Task: estimate the DFT (LDA) result for Sc2RhZn (space group Fm-3m, #225).
Answer: N(E) within ~0.2 eV of E_F 0.630 states/eV per atom and mean magnitude of the group velocity on the Fermi surface 5.134 10⁵ m/s

Q: What does DFT-PBEsol give for RbBiCl3F (space group Cm, #8) (remark: doubtful)?
A: The directional harmonic mean hole mass ⟨1/m_h*⟩⁻¹ is 1.885 m₀.

Q: What does rVV10 give for ZrVSe2Te2 (space group P2/m, #10) (in the ZrHfSe2Te2 lattice)?
A: The magnetization M is 0.20 μB/atom.

Q: What does rVV10 give for ScBiSb2Se2Te4 (space group Pm) (+0.5% biaxial strain in the (010) plane) (remark: without LO-TO splitting)?
A: The highest Γ-point phonon frequency is 210 1/cm.

Q: What does DFT-PBEsol give for Mg3CdRh4Ge2 (space group Cm)?
A: The ΔE_f is -0.45 eV/atom.

Task: estimate the MACE-MPA-0 (machine-learned potential) result for TiTaGaC (space group P-3m1, #164).
Answer: Voigt–Reuss–Hill shear modulus 105.9 GPa, aggregate Young's modulus Y (VRH) 263.0 GPa, stiffness matrix element C11 303.2 GPa, stiffness matrix element C12 103.9 GPa, stiffness matrix element C13 104.7 GPa and stiffness matrix element C33 291.8 GPa

Q: What does DFT-r2SCAN give for BeZnSeTe (space group Pmm2, #25) (ε = +1.5% along [001], all other strain components zero)?
A: The mean NN distance is 2.398 Å, the minimum first-shell distance around Zn is 2.476 Å and the longest Zn–neighbour distance in the first coordination sphere is 2.609 Å.

Q: What does DFT-PBEsol give for CsTlBr2 (space group R-3m, #166)?
A: The lowest q = 0 optical phonon frequency ν_opt (minus sign if imaginary) is 34.72 1/cm, the mean high-frequency relative permittivity is 3.573, the static refractive index n(0) averaged over directions is 1.890 and the birefringence (n_e − n_o) is -0.071.